First-principles data

[DFT (r2SCAN)] Fr2Ga2As2O7 [Imm2]: non-SOC r2SCAN band gap = 4.04 eV
[DFT (r2SCAN)] calcium aluminum selenide (Ca2Al2Se5) [P-3m1]: non-SOC r2SCAN band gap = 1.36 eV
[DFT (r2SCAN)] Rb5H4Cl [Immm]: non-SOC r2SCAN band gap = 3.60 eV
[DFT (r2SCAN)] potassium thallium gallium bromide (K3Tl2GaBr6) [C2/m]: non-SOC r2SCAN band gap = 3.50 eV
[DFT (r2SCAN)] potassium sodium mercury sulfide (KNaHgS2) [Cmme]: non-SOC r2SCAN band gap = 2.47 eV
[DFT (r2SCAN)] thallium mercury palladium chloride (Tl2HgPdCl6) [C2/m]: non-SOC r2SCAN band gap = 1.44 eV
[DFT (r2SCAN)] Ba2SiP4-oP56: non-SOC r2SCAN band gap = 1.38 eV
[DFT (r2SCAN)] C10H10S8 [P-1]: non-SOC r2SCAN band gap = 1.86 eV